With r2SCAN, we obtain for an O atom (bonded to 3 In; 3.06 Å from the defect) at an O vacancy holding one H (charge -1; as H on metal; the missing O was bonded to 3 In; nearest metals In at 1.7 Å, In at 1.9 Å, In at 2.2 Å, In at 3.3 Å and In at 3.7 Å) in a-InZnO (In:Zn = 2:1) (remark: such values missed their lab check; a learned potential made the glass; it may ionize in a larger cell; metals trap two of the electrons, and in HSE06 such forms are almost never as stable as charge +1) an oxygen-17 quadrupolar coupling C_Q of -4.01 MHz and a quadrupole asymmetry parameter η of 0.40. Calculations on fluorinated hexagonal La$_2$O$_3$(0001) with F in a reconstructed form, loaded with 5.0 HF molecules per nm² (1.20 nm² cell) with r²SCAN+rVV10 (remark: a rebuilt layer, which a real surface needn't reach) yield a mean Bader charge of added H bonded to 1 O of 0.56 e and a mean H-O bond length for added H bonded to 1 O of 0.962 Å. With r²SCAN+rVV10, we obtain for initially bare 4H-SiC(11-20), after adsorbing 11.2 F per nm² (1.07 nm² cell) (remark: a rebuilt layer, which a real surface needn't reach; from a provisional projection) an initial mean ICOHP of intact Si–C backbonds, surface Si later bonded to 1 added F of -8.12 eV and a ⟨ICOHP⟩ of intact Si–C backbonds, after modification, surface Si with 1 added F of -7.40 eV. With r²SCAN+rVV10, we obtain for the reaction Sn-O + H2 → Sn-H + H-O of one molecule with one Sn-O bond in ZnSnO$_3$ glass (at one 2 Å bond picked as typical, with the attacked Sn bonded to 5 O, and the leaving O to 2 Sn and 1 Zn at angles of 126° and 132° to the bond, at the transition state) (remark: a learned potential made the glass; reducing the cations instead may be far more favourable; the attacked bond doesn't fully break) a Bader atomic charge Q of the attacked tin centre of 2.47 e, a QTAIM charge of the leaving O atom of -1.25 e, an atoms-in-molecules (AIM) net charge of the molecule's attacking hydrogen of -0.39 e and a Bader effective charge of the H atom that undergoes transfer of 0.46 e.